Ti4Rh5Al (space group P4/mmm, #123) | N12 | calculated band gap: 0.00 eV
BaMgO2 (space group Pnma, #62), (010) surface, 8.7 Å film | r²SCAN | calculated band gap: 2.63 eV
Au4Ag3Sn2 (space group C2/m, #12), (100) surface, 4.4 Å film | HSE | calculated band gap: 0.00 eV
BaMg5Pt2 (space group Immm, #71), (010) surface, 12.2 Å film | HISS | calculated band gap: 0.00 eV
Ra2Na3AgSi2S8 (space group P2) | HSE | calculated band gap: 3.45 eV
Ag2HgGeS3Se (space group Cm) | r²SCAN | calculated band gap: 0.43 eV
CsCaBr3 (space group Cmcm), (100) surface, 6.4 Å film | GGA-PBEsol | calculated band gap: 3.31 eV
VSiSb (space group P4/nmm, #129), (100) surface, 3.5 Å film | HSE12s | calculated band gap: 0.26 eV
Cs5AuAs2 (space group R-3m, #166), (11-20) surface, 15.3 Å film | HSE | calculated band gap: 0.52 eV
SrNi2ZnF8 (space group Cmmm, #65), (100) surface, 10.2 Å film | HSEsol | calculated band gap: 4.64 eV
Ba2PN3 (space group Cmcm, #63), (110) surface, 16.4 Å film | HSE | calculated band gap: 1.51 eV
YNi2Sb2 (space group P4/nmm, #129) | HSE | calculated band gap: 0.00 eV